Computed values

- underdense amorphous InGaZnO4 of density 5.24 g/cm³, In atom (with a share of the trapped electrons; neighbours O at 2.13, 2.19, 2.21 and 2.29 Å; nearest metal In at 2.81 Å; 1.84 Å from the defect) at an O vacancy (charge 0; the missing O was bonded to 2 In and 1 Ga; nearest metals In at 1.7 Å, In at 1.8 Å, Ga at 2.2 Å, Ga at 2.9 Å and In at 3.4 Å): r2SCAN meta-GGA (remark: a learned potential made the glass) s-electron gain inside the atomic sphere vs. the same atom with no defect 0.14